First-principles data

[transition-state theory on HSE06-D3(BJ)//r2SCAN+rVV10] amorphous SiO2 slab terminated by 4.1 F per nm², bis(cyclopentadienyl)ruthenium adsorbed, in-plane cell area 1.45 nm², pressure of the gas 10 Pa (remark: not checked against measurements; one patch of a glass that a learned potential made; the slab has a lower form): common logarithm of the fraction of sites occupied by the intact molecule at equilibrium at 250 °C, disregarding reactions = -6.1
[transition-state theory on optB88-vdW//r2SCAN+rVV10] clean Pt(111), tricarbonyl(trimethylenemethane)ruthenium adsorbed on a full inhibitor layer of butanal (bound by butanal → C4H7O* + ½ H2; 5.4 per nm²), 1.67 nm² periodic slab model (remark: not checked against measurements; the reference layer relaxed to a lower form; with estimated vibrations): log10[k_des,mol (s⁻¹)] at 150 °C = 12.6
[rev-vdW-DF2//r2SCAN+rVV10] (2×1)-reconstructed Si(100) with each dimer capped by one NH2 and one H (NH2 groups all on the same side of the row), reaction N-H* + Hf(NMe2)4 → N-Hf(NMe2)3* + HNMe2 (Hf(NMe2)4 = tetrakis(dimethylamido)hafnium) at a full inhibitor layer of butanethiol (bound by BuSH + NH2* → C4H9S* + NH3; 3.4 per nm²), less one molecule per cell,, 1.18 nm² periodic slab model (remark: not checked against measurements; an unconfirmed saddle): apparent barrier (transition state vs. separated reactants) = 0.20 eV, ΔE‡ (from the adsorbed state) = 0.96 eV
[transition-state theory on r2SCAN+rVV10] amorphous HfO2 with 6.7 OH/nm², reaction C8H11O3Si* + H* → C8H12O3Si at a full inhibitor layer of trimethoxy(phenyl)silane (bound by SiPh(OMe)3 + H* → SiC8H11O2* + CH4O; 2.5 per nm²), 1.19 nm² periodic slab model (remark: this method missed its lab check on layers' densities and losses; one patch of a glass that a learned potential made; with estimated vibrations): Arrhenius-form activation energy for release of the gaseous product from the surface at 250 °C = 1.31 eV, log10 of the pre-exponential of the product desorption step in s⁻¹ at 250 °C = 20.3, log10 of the rate coefficient for desorption of the gaseous product in s⁻¹ at 250 °C = 7.7
[r2SCAN+rVV10] clean W(110), tricarbonyl(trimethylenemethane)ruthenium adsorbed on a full inhibitor layer of aniline (bound by aniline → C6H6N* + ½ H2; 2.7 per nm²), less one molecule per cell,, 1.48 nm² periodic slab model: nearest-neighbour distance from the molecule's Ru to surface W = 2.76 Å, nearest-neighbour distance from the molecule's C to surface W = 2.07 Å, z(Ru, precursor) − z(top heavy atom, undisturbed layer) = -0.1 Å, total Bader charge of the adsorbed molecule = -1.97 e
[transition-state theory on optB88-vdW//r2SCAN+rVV10] amorphous Ta2O5 with 4.7 OH/nm², reaction O-H* + MoCl5 → O-MoCl4* + HCl at a full inhibitor layer of trimethoxy(propyl)silane (bound by Si(nPr)(OMe)3 + H* → SiC5H13O2* + CH4O; 1.6 per nm²), in-plane cell area 1.27 nm², pressure of the gas 10 Pa (remark: not checked against measurements; one patch of a glass that a learned potential made; the slab has a lower form; with estimated vibrations): log₁₀ of the net reaction rate per surface site (s⁻¹) at 250 °C, side reactions ignored = -0.1, log₁₀ of the net reaction rate per surface site (s⁻¹) at 400 °C, side reactions ignored = -0.2, log₁₀ of the net reaction rate per surface site (s⁻¹) at 550 °C, side reactions ignored = -0.2
[transition-state theory on rev-vdW-DF2//r2SCAN+rVV10] clean Cu(111), reaction [C4H9O3P]H* + Ru(EtCp)2 → [C4H9O3P]Ru(EtCp)* + EtCpH (Ru(EtCp)2 = bis(ethylcyclopentadienyl)ruthenium) at a full inhibitor layer of butylphosphonic acid (bound by BuPO3H2 → PC4H10O3* + ½ H2; 5.4 per nm²), less one molecule per cell,, in-plane cell area 1.48 nm², pressure of the gas 10 Pa (remark: not checked against measurements; a higher saddle may lie on the way; no saddle was found; the products lie above the transition state; the reference layer relaxed to a lower form; with estimated vibrations): log₁₀ of the net reaction rate per surface site (s⁻¹) at 150 °C, side reactions ignored = -29.5, log₁₀ of the net reaction rate per surface site (s⁻¹) at 250 °C, side reactions ignored = -23.0, log₁₀ of the net reaction rate per surface site (s⁻¹) at 350 °C, side reactions ignored = -18.7
[rev-vdW-DF2//r2SCAN+rVV10] O-MoOF3*-bearing amorphous Al2O3 surface with 7.2 OH per nm², made by O-H* + MoOF4 → O-MoOF3* + HF, H2 adsorbed, 1.11 nm² periodic slab model (remark: not checked against measurements; one patch of a glass that a learned potential made; the slab has a lower form): E_ads of the molecule (negative = bound) = -0.08 eV
[r2SCAN+rVV10] bare Co(0001), reaction Ru(tmm)(CO)3 → Ru(tmm)(CO)2* + CO* (Ru(tmm)(CO)3 = tricarbonyl(trimethylenemethane)ruthenium) at a full inhibitor layer of butylphosphonic acid (bound by BuPO3H2 → PC4H10O3* + ½ H2; 5.4 per nm²), less one molecule per cell,, 1.47 nm² cell (remark: not checked against measurements; the inhibitors move aside, over an unknown barrier; the top may be a constrained point on the way into the layer): apparent barrier (transition state vs. separated reactants) = 3.70 eV, shift of the transition-state energy by the inhibitor, inhibited less uninhibited surface, each at its best site = 6.37 eV
[r2SCAN+rVV10] clean TiN(100), reaction [C6H9]* + RuO4 → [C6H9]O2RuO2* at a full inhibitor layer of 1-hexyne (bound by BuCCH → C6H9* + ½ H2; 5.6 per nm²), 1.78 nm² periodic slab model (remark: its electronic state is in doubt; other bonds change too): smaller reactive C-O separation at the transition state = 1.44 Å, longer reacting C-O distance at the transition state = 1.75 Å
[transition-state theory on r2SCAN+rVV10] clean Mo(110), reaction [C4H7O]* + MoF6 → F* + [C4H7O]MoF5* at a full inhibitor layer of butanal (bound by butanal → C4H7O* + ½ H2; 5.9 per nm²), less one molecule per cell,, in-plane cell area 1.54 nm², pressure of the gas 10 Pa (remark: not checked against measurements; from a constrained structure, not a true saddle; the adsorbed precursor is ionized, so this holds only at about one per cell; the product can fall back, so it assumes a further step that takes 1 s; with estimated vibrations): log₁₀ of the net reaction rate per surface site (s⁻¹) at 250 °C, side reactions ignored = -0.2, log₁₀ of the net reaction rate per surface site (s⁻¹) at 400 °C, side reactions ignored = -0.4, log₁₀ of the net reaction rate per surface site (s⁻¹) at 550 °C, side reactions ignored = -2.0
[transition-state theory on optB88-vdW//r2SCAN+rVV10] Cu2O(100) with 5.6 bridging OH per nm² (a model of copper's native oxide), carrying the product of Mo(cht)(CO)3 → Mo(cht)(CO)2* + CO, H2 adsorbed, in-plane cell area 1.43 nm², pressure of the gas 10 Pa (remark: not checked against measurements; the reference surface relaxed to a lower form): common logarithm of the fraction of sites occupied by the intact molecule at equilibrium at 250 °C, disregarding reactions = -7.1
[transition-state theory on rev-vdW-DF2//r2SCAN+rVV10] 0.25 ML O(hcp)/Ru(0001) in the (2×2) phase, bis(ethylcyclopentadienyl)ruthenium adsorbed on a full inhibitor layer of (dimethylamino)trimethylsilane (bound by SiMe3(NMe2) → SiC3H9* + C2H6N*; 1.1 per nm²), less one molecule per cell,, in-plane cell area 1.76 nm², pressure of the gas 10 Pa (remark: not checked against measurements; with estimated vibrations): common logarithm of the fraction of sites occupied by the intact molecule at equilibrium at 250 °C, disregarding reactions = -0.9
[transition-state theory on HSE06-D3(BJ)//r2SCAN+rVV10] wurtzite CoO(0001) with 5.7 bridging OH per nm² (a model of cobalt's native oxide), reaction Ru(tmm)(CO)3 → C7H5O3Ru* + H* (by C-H scission, and then H2O leaves to the gas; Ru(tmm)(CO)3 = tricarbonyl(trimethylenemethane)ruthenium) at a full inhibitor layer of aniline (bound by aniline + OH* → C6H6N* + H2O; 3.6 per nm²), 1.40 nm² cell, gas at 10 Pa (remark: not checked against measurements; an upper limit; from a constrained structure, not a true saddle; with estimated vibrations): Arrhenius activation energy E_a with the adsorbed state as initial state, T = 250 °C = 2.01 eV, log k (base 10, k in s⁻¹) for the surface reaction from the adsorbed state at 250 °C = -6.5, log10 of the reaction probability per impingement at T = 250 °C = -18.5
[r2SCAN+rVV10] model Ru native oxide: disordered RuO2 overlayer on Ru(0001), 3.8 OH per nm², reaction Ru(EtCp)2 → C14H17Ru* + H* (by C-H scission; Ru(EtCp)2 = bis(ethylcyclopentadienyl)ruthenium) at a full inhibitor layer of butylphosphonic acid (bound by BuPO3H2 + OH* → PC4H10O3* + H2O; 3.8 per nm²), less one molecule per cell,, 1.57 nm² periodic slab model (remark: not checked against measurements; its electronic state is in doubt; one patch of a glass that a learned potential made; the reference layer relaxed to a lower form): ΔE, separated reactants → adsorbed products = 0.69 eV
[transition-state theory on rev-vdW-DF2//r2SCAN+rVV10] clean Ir(111), MoO2Cl2 adsorbed on a full inhibitor layer of butanethiol (bound by BuSH → C4H9S* + ½ H2; 5.7 per nm²), 1.59 nm² periodic slab model (remark: not checked against measurements; with estimated vibrations): log10[k_des,mol (s⁻¹)] at 250 °C = 12.9
[rev-vdW-DF2//r2SCAN+rVV10] uncovered cubic TaN(100) in a distorted form, reaction Ru(EtCp)(dmpd) → Ru(EtCp)* + dmpd* (Ru(EtCp)(dmpd) = (2,4-dimethylpentadienyl)(ethylcyclopentadienyl)ruthenium), 1.54 nm² periodic slab model (remark: not checked against measurements; its electronic state is in doubt; the ideal slab's distortion is peculiar to this cell): ΔE, separated reactants → adsorbed products = -3.18 eV
[rev-vdW-DF2//r2SCAN+rVV10] AlN(0001), with NH2 on three in four of the top Al atoms and NH3 on the rest, carrying the product of N-H* + MoO2(acac)2 → N-MoO(OH)(acac)2*, reaction MoO(OH)(acac)2* + H2 → MoHO(OH)(acac)* + Hacac, 1.00 nm² periodic slab model (remark: not checked against measurements; the polar slab has an unscreened field; the precursor's own reaction is doubtful): ΔE, separated reactants → adsorbed products = -0.03 eV, overall energy change of reaction from isolated reactants to isolated products = 0.78 eV, reaction energy for desorption of the gaseous product = 0.81 eV